| compound | space group | system | method | remark | result |
|---|---|---|---|---|---|
| LuAuSi | P63/mmc, No. 194 | - | LDA | doubtful | DOS near E_F (about ±0.2 eV) 0.358 states/eV per atom |
| Rb2WOCl5 | I4mm, No. 107 | +1.5% uniaxial strain along [001] | r2SCAN | - | length of lattice vector a 6.951 Å; unit-cell parameter c 10.14 Å; density ρ 3.713 g/cc; mean distance to the closest neighbouring atom 2.498 Å; smallest first-neighbour distance of oxygen 1.705 Å; first-shell O bond distance (max.) 1.705 Å |
| ZrMgSi | P-6m2, No. 187 | - | OFR2 | - | V/N 18 A^3/atom |
| Zn4S2SeTe | Pm | -1.6% uniaxial strain along [100] | HSE06 | - | calculated band-gap energy 2.0 eV |
| K2WOCl5 | I4mm, No. 107 | - | r2SCAN | - | DOS near E_F (about ±0.2 eV) 0.421 states/eV per atom |
| beta-BaHfP2O8 | - | +1.5% biaxial strain in the (0001) plane | AM05 | - | calculated E_g^dir 4.398 eV |
| Mg4Co | I4/m, No. 87 | - | AM05 | doubtful: it includes the strain energy of another functional's geometry | formation energy per atom 0.1 eV atom⁻¹ |
| Mg2VAs3 | Cmc21, No. 36 | - | PBEsol | - | bulk elastic modulus 46 GPa |